When ScGaN2 (R3m) is calculated with PET-OMat-S+D3(BJ) (machine-learned potential), the E$_{f}$ is -1.1 eV/atom.